With r²SCAN, static, by perturbation theory, we obtain for HBO2 (space group Cc) a powder-averaged static d of 1.09 pm/V and a largest static d for like polarisations of 1.65 pm/V.
With r²SCAN, static, by perturbation theory, we obtain for orthorhombic InAlSe3 (space group Cmc21) a powder-averaged static d of 14.55 pm/V and a largest static d for like polarisations of 21.86 pm/V.
With r²SCAN, static, by perturbation theory, we obtain for InGaSe2S (space group Cmc21) a powder-averaged static d of 9.67 pm/V and a largest static d for like polarisations of 13.96 pm/V.
With r²SCAN, static, by perturbation theory, we obtain for Hg2AsF6 (space group P321) a powder-averaged static d of 4.70 pm/V and a largest static d for like polarisations of 6.81 pm/V.
With r²SCAN, static, by perturbation theory, we obtain for orthorhombic AlSbSe3 (space group Cmc21) a powder-averaged static d of 26.12 pm/V and a largest static d for like polarisations of 37.39 pm/V.
With r²SCAN, static, by perturbation theory, we obtain for monoclinic NaPS2 (space group Cc) a powder-averaged static d of 8.93 pm/V and a largest static d for like polarisations of 21.05 pm/V.
With r²SCAN, static, by perturbation theory, we obtain for NbOI3 (space group Cm) a powder-averaged static d of 34.13 pm/V and a largest static d for like polarisations of 51.88 pm/V.
Calculations on Ga4Te3Se3 (space group P1) with r²SCAN, static, by perturbation theory yield a powder-averaged static d of 69.32 pm/V and a largest static d for like polarisations of 133.18 pm/V.
With r²SCAN, static, by perturbation theory, we obtain for rhombohedral NbOCl (space group R3m) a powder-averaged static d of 82.60 pm/V and a largest static d for like polarisations of 110.40 pm/V.
With r²SCAN, static, by perturbation theory, we obtain for defect chalcopyrite HgGa2Se4 a powder-averaged static d of 45.24 pm/V and a largest static d for like polarisations of 61.82 pm/V.
Calculations on orthorhombic Dy3GaO6 (space group Cmc21) with r²SCAN, static, by perturbation theory yield a powder-averaged static d of 1.01 pm/V and a largest static d for like polarisations of 1.77 pm/V.
Calculations on tetragonal HgAl2Te4 (space group I-4) with r²SCAN, static, by perturbation theory yield a powder-averaged static d of 64.58 pm/V and a largest static d for like polarisations of 88.23 pm/V.